α-cristobalite SiO2(101) with 4.9 single silanols per nm², band of the torsion of OH bonded to Si (one mode per cell) at the reacting site after the step O-SiMe3* + Sn(NMe2)4 → O-Sn(NMe2)3* + SiMe3(NMe2) (earlier: SiMe3(NMe2) binds at O-H and loses NMe2 as HNMe2), 1.6 nm² cell; PBEsol (remark: not checked against measurements; the product may have lower forms; rough, from few k-points); integrated IR absorption intensity per cell, summed over both in-plane polarisations: 84 km/mol